Computed values

(110)-oriented silicon with hydrogen surface termination outside the reaction site, band of the bend of SiH bonded to three Si (2 modes per cell) at the reacting site after the step SiH4(g) → SiH3* + H* (at two bonded surface atoms (bare Si and bare Si)), simulation cell of 1.3 nm² | r²SCAN+rVV10 (remark: the product may have lower forms) | harmonic vibrational frequency of the band's lowest mode 624 cm⁻¹ | harmonic frequency ω of the band's highest-frequency mode 637 cm⁻¹